gas-phase silyl group transfer between B(CH₃)₃ and SiH₄ producing CH₃B(CH₃)SiH₃ and CH₄ by transition-state theory with Eckart tunneling on r2SCAN-D4//ωB97X-D3(BJ) (remark: not checked against measurements) → log10 of the rate constant in cm³ molecule⁻¹ s⁻¹ (100 °C, high-pressure limit) -29.2, log10 of the rate constant in cm³ molecule⁻¹ s⁻¹ (200 °C, high-pressure limit) -25.8, log10 of the rate constant in cm³ molecule⁻¹ s⁻¹ (300 °C, high-pressure limit) -23.5, log10 of the rate constant in cm³ molecule⁻¹ s⁻¹ (400 °C, high-pressure limit) -21.9
gas-phase reaction Sn(iPr)(NMe2)3 + H2O → Sn(iPr)(NMe2)2(OH) + HNMe2 by transition-state theory on ωB97M-V//PBE0-D3(BJ) (remark: not checked against measurements; the reactants first form a complex; the barrier from the reactants' complex may be much higher) → log10 of the rate per molecule in s⁻¹ under 100 Pa of the co-reactant (200 °C) 1.7, log10 of the rate per molecule in s⁻¹ under 100 Pa of the co-reactant (300 °C) 1.9, log10 of the rate per molecule in s⁻¹ under 100 Pa of the co-reactant (400 °C) 2.0
gaseous borazine by r2SCAN-D4//ωB97X-D3(BJ) (remark: this method's mean absolute error is over its lab check's limit) → vertical ionization energy 10.03 eV
gas-phase CoF⁺ production via e⁻ + CoF(CO) → CoF⁺ + CO + 2e⁻ by B2GP-PLYP-D3(BJ)//ωB97X-D3(BJ) (remark: not checked against measurements) → thermochemical threshold energy at 0 K 11.01 eV
monoclinic HfO₂ (No. 14), H–O complex (Hᵢ–Oᵢ), charge state -1 by r²SCAN (remark: such values missed their lab check) → initial-state O 1s binding-energy shift from the perfect crystal (one atom 2.8 Å from the defect's centre) -0.18 eV, initial-state O 1s binding-energy shift from the perfect crystal (one atom 2.9 Å from the defect's centre) -0.17 eV, initial-state O 1s binding-energy shift from the perfect crystal (one atom 4.4 Å from the defect's centre) -0.28 eV, initial-state O 1s binding-energy shift from the perfect crystal (one atom 4.5 Å from the defect's centre) -0.33 eV
Si(001)-(2×1):H surface, apart from the reacting sites, reaction SiH3Cl(g) → SiH2Cl* + H* (dissociative adsorption; SiH2Cl goes to the Ge atom and H to the Si atom) at the two atoms of one dimer (bare Si and bare Ge), 2.36 nm² slab cell by ωB97M-V//r2SCAN+rVV10 with a CCSD(T) cluster correction (remark: r2SCAN+rVV10 missed its lab check on barriers) → activation barrier (from the adsorbed state) 0.25 eV, transition-state energy (relative to the separated reactants) -0.16 eV, reverse barrier 2.10 eV
gaseous Ga(OEt)3, name: triethoxogallium by ωB97M-V//ωB97X-D3(BJ) → change in the cation's energy on relaxing from the neutral's geometry -0.76 eV
F_O defect in a-In-Ga-Zn-O with a cation ratio of In:Ga:Zn = 4:1:1, O site with Ga–O = 1.98 Å and In–O = 2.11, 2.23, 2.43 Å before defect formation by DD-PBE0 (remark: a learned potential made the glass; not checked against measurements; one site in one model) → reaction energy of filling the O vacancy (negative if favourable) (from ½F2, charge +2 when empty and +1 when filled, Fermi level at the conduction band minimum) -4.60 eV
β-Si3N4(0001) with 6.0 OH and 6.0 NH per nm², bis(ethylcyclopentadienyl)ruthenium adsorbed, 1.50 nm² cell by transition-state theory on optB88-vdW//r2SCAN+rVV10 (remark: not checked against measurements; the slab has a lower form) → Arrhenius activation energy of molecular desorption (250 °C) 0.93 eV, log10 of the rate constant of molecular desorption in s⁻¹ (150 °C) 6.7, log10 of the rate constant of molecular desorption in s⁻¹ (250 °C) 8.8, log10 of the rate constant of molecular desorption in s⁻¹ (350 °C) 10.2, log10 of the rate constant of molecular desorption in s⁻¹ (450 °C) 11.2
Si, interstitial Cr atom (Crᵢ), charge +1, spin 5/2, about Td symmetry, nucleus: Cr with 10 Si at 2.47 to 2.76 Å, part of the defect and with the most spin by DD-PBE0 on HSE06 geometries (remark: not checked against measurements) → quadrupole coupling eQVzz/h of ⁵³Cr 0.00 MHz
reaction Mo(N(CH3)2)2(NH)* → Mo(HN(CH3)2)(N(CH3)2)N* on Mo/N-terminated β-Mo2N(001) by harmonic transition-state theory on rev-vdW-DF2 (remark: this method missed its lab check on barriers) → log10 of the forward rate constant in s⁻¹ (200 °C) -0.5, log10 of the forward rate constant in s⁻¹ (300 °C) 2.2, log10 of the forward rate constant in s⁻¹ (400 °C) 4.1, log10 of the backward rate constant in s⁻¹ (300 °C) 5.1
SiH2(NEt2)2 adsorbed on α-cristobalite SiO2(101) with 4.9 single silanols per nm², associative (non-dissociative) adsorption at 0.61 nm⁻² by HSE06-D3//r2SCAN+rVV10 (remark: the same calculation in r2SCAN+rVV10 missed its lab check) → adsorption energy (negative if bound) -1.09 eV
amorphous multicomponent oxide with In, Ga and Zn cations in a mole ratio of 3:2:1, Ga atom (bonded to 4 O at 1.81 to 1.88 Å) (the higher in coupling of 2 such), defect-free, melt-quenched sample 2 by r2SCAN with semicore states (remark: such values missed their lab check; a learned potential made the glass) → quadrupole coupling C_Q of ⁷¹Ga 30.5 MHz
gaseous Ta(NtBu)Cl⁻, doublet, anion of: (tert-butylimido)chlorotantalum by ωB97X-D3(BJ) → Hirshfeld charge on the Ta atom -0.05 e, Hirshfeld charge on the tert-butylimido ligand -0.55 e, Hirshfeld charge on the Cl atom -0.40 e, Hirshfeld spin population on the Ta atom 1.02, Hirshfeld spin population on the tert-butylimido ligand -0.03, Hirshfeld spin population on the Cl atom 0.01
amorphous Al₂O₃ surface at a coverage of 7.2 OH per nm², surface O atom (bonded to H and 2 Al, and to Hf of the adsorbate; donating an H bond to O; 1.5 Å below the adsorbate-free surface's top heavy atom) beside intact adsorbed Hf(OMe)4, adsorbate coverage of 0.90 per nm² by r2SCAN ΔSCF on r2SCAN+rVV10 geometries (remark: its lab check passed, but had no case like this; one small patch, and a learned potential made the glass; the surface is metastable, as it has a lower form; partly dissociated, with a bond stretched by over 18%; a bond of the surface opens) → core-level O 1s binding energy (from the vacuum level of the adsorbate-free surface, calibrated to one measured line) 537.44 eV, core-level O 1s binding-energy shift (relative to the substrate's own line) 1.41 eV, initial-state part of the O 1s shift (relative to the substrate's own line) 1.04 eV, final-state (screening) part of the O 1s shift (relative to the substrate's own line) 0.37 eV
H interstitial in amorphous In-Zn-O (In:Zn = 1:2), charge: -1, H–Zn bond: 1.67 Å, H–In bond: 2.08 Å, nearest O to H: 2.52 Å by r²SCAN (remark: a learned potential made the glass; this method's wavenumbers just missed their lab check) → highest harmonic wavenumber of H 1503 cm-1, Bader charge of H -0.48 e